Simulation summary

amorphous InGaZnO4 of low density (5.24 g/cm³), O atom (bonded to 1 In and 3 Zn; 3.64 Å from the defect) at interstitial H (charge -1; as H on metal; nearest metals Zn at 1.6 Å, Zn at 1.8 Å, Zn at 3.3 Å, Ga at 3.4 Å and Ga at 3.7 Å) by HSE06 on r2SCAN geometries (remark: such values missed their lab check; a learned potential made the glass; usually not the lowest form at this charge) -> oxygen-17 quadrupolar coupling C_Q 2.92 MHz